With PET-OMat-S (machine-learned potential), we obtain for Au3Cu5Sn8 in Pm, #6 a shear modulus (Hill average) of 25.72 GPa, a Young's modulus (Hill average) of 69.09 GPa, a Poisson's ratio (Hill average) of 0.343, a longitudinal speed of sound in a polycrystal of 3.430 km/s, a transverse speed of sound in a polycrystal of 1.676 km/s and an elastic Debye temperature of 203.0 K.